{"formula": "orthorhombic K2PtS2", "sg": "Immm, No. 71", "xc": "DFT-PBE", "remark": "doubtful: it includes the strain energy of another functional's geometry", "E_f [eV atom⁻¹]": -0.91}
{"formula": "monoclinic TaV4", "sg": "C2/m, No. 12", "xc": "DFT-PBEsol", "remark": "doubtful: it includes the strain energy of another functional's geometry", "E_f [eV atom⁻¹]": 0.06}
{"formula": "Hf3Zr", "sg": "Pmm2", "xc": "DFT-PBE", "remark": "doubtful: it includes the strain energy of another functional's geometry", "E_f [eV atom⁻¹]": 0.01}
{"formula": "rhombohedral K4ZnCSe", "sg": "R3m, No. 160", "xc": "DFT-PBE", "E_f [eV atom⁻¹]": 0.00}
{"formula": "orthorhombic IrSbTe", "sg": "Pca21, No. 29", "xc": "MACE-MPA-0 (machine-learned potential)", "E_f [eV atom⁻¹]": -0.42}
{"formula": "ordered HfSe0.75S0.25Te", "case": "two-dimensional structure", "xc": "PET-OMAD-S (machine-learned potential)", "E_f [eV atom⁻¹]": -1.09}
{"formula": "cubic Li2PtSb", "sg": "F-43m, No. 216", "xc": "SevenNet-l3i5 (machine-learned potential)", "E_f [eV atom⁻¹]": -0.69}
{"formula": "orthorhombic CoIrGa6", "sg": "Pmn21, No. 31", "xc": "revPBE", "E_f [eV atom⁻¹]": -0.27}
{"formula": "trigonal Mg3Si2GeP6", "sg": "P31m, No. 157", "xc": "SevenNet-l3i5 (machine-learned potential)", "E_f [eV atom⁻¹]": -0.26}
{"formula": "trigonal Al5GaN6", "sg": "P31m, No. 157", "xc": "SevenNet-l3i5+D3(BJ) (machine-learned potential)", "E_f [eV atom⁻¹]": -1.39}
{"formula": "rhombohedral NaSr3SbO6", "sg": "R-3c, No. 167", "xc": "DFT-PBE", "E_f [eV atom⁻¹]": -2.33}
{"formula": "GeCr2SiTe6", "sg": "R3", "xc": "DFT-r2SCAN", "remark": "doubtful: it includes the strain energy of another functional's geometry", "E_f [eV atom⁻¹]": -0.30}
{"formula": "Sr3Si6N2O12", "sg": "P-3", "xc": "DFT-PBEsol", "E_f [eV atom⁻¹]": -2.76}
{"formula": "orthorhombic NbIrSi", "sg": "Pnma, No. 62", "xc": "DFT-PBEsol", "E_f [eV atom⁻¹]": -0.92}
{"formula": "hexagonal Sr3CrN3", "sg": "P63/m, No. 176", "xc": "DFT-PBEsol", "remark": "doubtful: it includes the strain energy of another functional's geometry", "E_f [eV atom⁻¹]": -0.94}
{"formula": "trigonal Al3PAsSb", "sg": "P3m1, No. 156", "xc": "DFT-PBE", "E_f [eV atom⁻¹]": -0.37}
{"formula": "alpha-SnO", "xc": "optB88-vdW", "E_f [eV atom⁻¹]": -1.43, "measured": "formation enthalpy -285.8 kJ/mol (298 K)"}
{"formula": "monoclinic ordered Mg0.25Zn0.25Cd0.5O", "sg": "Pm, No. 6", "xc": "DFT-PBEsol", "E_f [eV atom⁻¹]": -1.55}
{"formula": "1T-TaS2", "sg": "P-3m1, No. 164", "case": "two-dimensional structure, 1 layer thick", "xc": "DFT-PBE", "remark": "doubtful: it includes the strain energy of another functional's geometry", "E_f [eV atom⁻¹]": -1.04}
{"formula": "monoclinic Ag6AsPS8", "sg": "Pm, No. 6", "xc": "DFT-PBEsol", "E_f [eV atom⁻¹]": -0.14}
{"formula": "Pb2SSe", "sg": "P3m1", "xc": "DFT (LDA)", "remark": "doubtful: it includes the strain energy of another functional's geometry", "E_f [eV atom⁻¹]": -0.52}
{"formula": "Cs3Rb3Au2Ge8", "sg": "Pmm2", "xc": "MACE-MPA-0 (machine-learned potential)", "E_f [eV atom⁻¹]": -0.27}
{"formula": "monoclinic CdZn5S3Se3", "sg": "Cm, No. 8", "xc": "PET-OMAD-S (machine-learned potential)", "E_f [eV atom⁻¹]": -0.70}
{"formula": "trigonal FePtNi", "sg": "P3m1, No. 156", "xc": "PET-OMat-S (machine-learned potential)", "E_f [eV atom⁻¹]": -0.07}